formula  system  theory  remark  result
diamond (carbon)  Ru_{C} center, neutral charge state, defect density 1×10²⁰ cm⁻³  r2SCAN + T-matrix and Boltzmann transport  this method missed its lab check  κ_lat at 300 K with the defects modeled as pure mass disorder 546 W/m·K; lattice thermal conductivity at 300 K with defect scattering from force-constant changes only 1010 W/m·K
nitrogen vacancy near the interface of (1-100)-oriented GaN with SiO2  3.4-Å depth into GaN relative to interface 2, bonded to 4 Ga atoms  hybrid DFT (HSE06)  one site in one model; a metastable level; this method missed its lab check  E(+3/+2) − EV, with EV of GaN 0.63 eV; (+3/+2) charge transition level below the CBM of GaN 2.59 eV; ε(+3/+2) − E_VBM, a-SiO2 1.90 eV; EC − Et (+3/+2, a-SiO2) 5.58 eV; E(+2/+1) − EV, with EV of GaN 0.49 eV; (+2/+1) charge transition level below the CBM of GaN 2.72 eV
loss of one H atom from adsorbed CHCHCHCHCCH to the Mo(111) surface, leaving CHCCHCHCCH* and H*  -  RPBE//rev-vdW-DF2  not checked against measurements  energy of reaction with all species adsorbed separately -0.81 eV
InGaZnO4 (amorphous, OH-terminated, rearranged) with F substituted for OH at an areal density of 6.9 nm⁻²  removal of one surface atom as ZnF2(g), 1.16 nm² supercell  rev-vdW-DF2//r2SCAN+rVV10  not checked against measurements; an upper bound; one patch of a glass that a learned potential made  removal energy at the easiest site found, with any ligands taken from the surface 3.43 eV
W adatom on Al(111)  -  DFT (PBEsol)  the same calculation in r2SCAN+rVV10 missed its lab check on barriers; functionals disagree on its spin  ΔE_hop, easy direction 0.198 eV; exchange diffusion barrier with a surface atom 0.114 eV
methylated a-SiO2 (SiOCH model) with 2.8 Si-CH3 and 1.4 OH per nm²  RuO4 adsorbed, surface cell area 1.45 nm²  r2SCAN+rVV10  a lower, reacted state exists; one patch of a glass that a learned potential made; the slab may have a lower form  closest approach of the molecule's O to any surface H atom 2.04 Å; Bader charge of the adsorbate -0.03 e
adsorbate-free Ir (111) facet  intact adsorbed H2O, coverage 0.98 × 10¹⁴ cm⁻²  r2SCAN on r2SCAN+rVV10 geometries  -  post-adsorption work function φ 4.96 eV
α-gallium mononitride  Al_{i} center, [defect] = 1×10²⁰ cm⁻³, q = +3, ignoring scattering from mobile carriers  PBEsol (partly with r2SCAN force constants) + T-matrix and Boltzmann transport  the same calculation in r2SCAN missed its lab check on dopants that give free carriers; the defect's scattering is probably a little low  average rate of phonon scattering by defects at 1 THz 0.33 ns⁻¹; average rate of phonon scattering by defects at 1.5 THz 2.1 ns⁻¹; average rate of phonon scattering by defects at 2 THz 10 ns⁻¹; average rate of phonon scattering by defects at 3 THz 160 ns⁻¹; average rate of phonon scattering by defects at 4 THz 130 ns⁻¹; average rate of phonon scattering by defects at 6 THz 140 ns⁻¹
disordered RuO2 on Ru(0001) with an OH density of 3.8 nm⁻² (ruthenium native-oxide model)  reaction Ru(tmm)(CO)3 → Ru(tmm)(CO)2* + CO (Ru(tmm)(CO)3 = tricarbonyl(trimethylenemethane)ruthenium) at a full inhibitor layer of aniline (bound by aniline + OH* → C6H6N* + H2O; 3.8 per nm²), less one molecule per cell,, 1.57 nm² periodic slab, gas held at 10 Pa  transition-state theory on r2SCAN+rVV10  not checked against measurements; from a constrained structure, not a true saddle; one patch of a glass that a learned potential made; the true top may be higher; with estimated vibrations  log10 of the site-normalized net reaction rate in s⁻¹ at 150 °C, with competing channels neglected -8.0; log10 of the site-normalized net reaction rate in s⁻¹ at 250 °C, with competing channels neglected -6.7; log10 of the site-normalized net reaction rate in s⁻¹ at 350 °C, with competing channels neglected -5.8
clean InP(110) slab  C atom (bonded to 2 H, O and C) of intact adsorbed EtOH, coverage 0.68 × 10¹⁴ cm⁻²  HSE06 ΔSCF on r2SCAN+rVV10 geometries  its lab check passed, but had no case like this  BE(C 1s) relative to E_vac of the surface prior to adsorption (single-line experimental calibration) 291.82 eV
L12 Ni3Si(111) with a flat, clean surface  (1×1) surface cell  DFT (r2SCAN)  -  Δd12 -1.0 %
vacuum-separated Hf0.5Zr0.5O2 (001) slab containing 6 cation planes and constructed from the non-centrosymmetric orthorhombic structure (space group Pca2_1)  P along c, Hf and Zr ordered on alternate planes, F⁻ adsorption on the positive side and F-for-O substitution on the negative side, 1 of each per 26 Å²  r2SCAN+rVV10  not checked against measurements  mean d(M–F_2c) at the P⁺ surface 2.28 Å; mean Bader partial charge on fluorine atoms bridging 2 cations at the face toward which the polarization points -0.78 e; mean d(M–O_2c) at the P⁺ surface 1.98 Å; mean Bader partial charge on oxygen atoms bridging 2 cations at the face toward which the polarization points -1.27 e; mean d(M–O_4c) at the P⁺ surface 2.19 Å; mean Bader partial charge on oxygen atoms bridging 4 cations at the face toward which the polarization points -1.35 e
gas-phase dissociation Co(CO)2(NO)(NCMe) → Co(CO)(NO)(NCMe) + CO  NCMe: acetonitrile  B2GP-PLYP-D3(BJ)//ωB97X-D3(BJ)  not checked against measurements  ΔE_diss(0 K) 1.31 eV
monoclinic hafnium(IV) oxide  W_{Hf}–H_{i}, energetically preferred configuration in each charge state  DFT (r2SCAN)  not checked against measurements  relaxation volume ΔV_rel of the -1 charge state, Fermi energy at the valence band edge 3.9 Å^3; relaxation volume in charge state -1 with the Fermi level at the conduction band minimum 3.1 Å^3
gas-phase reaction Ba(OAc)2 → Ba(OAc) + OAc  -  a collision-limit estimate on PBE0-D3(BJ)  not checked against measurements  log₁₀ of the upper-bound high-pressure-limit rate coefficient in s⁻¹ at 200 °C -36.6; log₁₀ of the upper-bound high-pressure-limit rate coefficient in s⁻¹ at 300 °C -27.0; log₁₀ of the upper-bound high-pressure-limit rate coefficient in s⁻¹ at 400 °C -20.2
deposition of solid Rh from RhH(PF3)4 vapor and 1/4 equiv of CH3CH2OH gas with release of 4 PF3, 1/2 CH4 and 1/4 H2O as gases  -  optB88-vdW//rev-vdW-DF2  this method missed its lab check, putting depositions too far uphill  reaction energy (electronic) 1.43 eV; Gibbs reaction energy at 200 °C, all gases at 1 bar each -1.35 eV; Gibbs reaction energy at 300 °C, all gases at 1 bar each -1.89 eV; Gibbs reaction energy at 400 °C, all gases at 1 bar each -2.41 eV
post-reaction complex for the gas-phase silyl transfer Pt(CH2CHCH2)2 + SiH4 → Pt(CH2CHCH2)(SiH3) + CH3CHCH2  in the singlet electronic state  PW6B95-D3(BJ)//ωB97X-D3(BJ)  not checked against measurements  ΔH_298 with respect to the isolated reactants -105.8 kJ/mol
the aqueous cleavage of the Ge-Ge bond of Ge(GeH3)(OH)2-GeH3 (a cluster model of germanium) by NH3  3 further explicit waters, etchant at 1 mol/L, direct path with no adduct  ωB97M-V/C-PCM//B3LYP-D4  this method missed its lab check  ΔGRC relative to isolated reactants (T = 25 °C) 14.7 kJ/mol; relative Gibbs free energy of TS1 (Ge-N bond making, Ge-Ge bond breaking, 25 °C, separated reactants = 0) 116.8 kJ/mol; ΔG(separated reactants → intermediate) at 25 °C, with the bond cleaved and a new substituent on the central atom 122.7 kJ/mol; free energy of the hydrogen-transfer transition state TS2 with respect to the isolated reactants at 25 °C 135.1 kJ/mol; relative free energy of the product complex (PC) at 25 °C, with the sum of the isolated reactants set to zero 21.3 kJ/mol
reaction MnOCl2(g) + e⁻ → MnOCl(g) + Cl⁻(g)  -  CCSD(T)//ωB97X-D3(BJ)  not checked against measurements; some of this molecule's thresholds have a large triples correction; spin-contaminated  thermochemical reaction threshold ΔE(0 K) -0.59 eV
reaction RuHF2(g) + e⁻ → RuF2(g) + H⁻(g)  -  r2SCAN-D4//ωB97X-D3(BJ)  not checked against measurements  thermochemical reaction threshold ΔE(0 K) 1.80 eV
amorphous mixed oxide of indium, gallium and zinc in the atomic proportions 2:2:1  Ga atom (bonded to 4 O at 1.84 to 1.91 Å), defect-free, melt-quenched sample 2  LAK on r2SCAN geometries  such values missed their lab check; a learned potential made the glass  ⁷¹Ga QCC (C_Q) 15.8 MHz
anatase titanium(IV) oxide  Hf_{Ti} center  DFT (r2SCAN)  this charge state isn't settled  Bader charge on Hf for defect charge state q = +2 2.72 e
stack of Si3N4 on the polar faces of Al0.25Ga0.75N  interface 2, N-face Al0.25Ga0.75N(000-1)/Si3N4  TASK  one small model of the interface; the same calculation in HSE06 missed its lab check  VBO, Al0.25Ga0.75N relative to a-Si3N4, Ev(Al0.25Ga0.75N) − Ev(a-Si3N4) -0.58 eV; CBO, CBM of a-Si3N4 minus CBM of Al0.25Ga0.75N 1.41 eV
bare Co(0001)  Cl atom (bonded to 3 Co of the surface; one of 2 alike) of reacted SiCl4 (split into Cl2Si (on Co) and 2 × Cl (on Co)), coverage 1.19 per nm²  RPBE ΔSCF on r2SCAN+rVV10 geometries  not checked against measurements; other products may be lower  Cl 2p3/2 XPS chemical shift referenced to Cl bonded to Si in the free SiCl4 molecule after addition of the adsorbate-free surface's work function -3.15 eV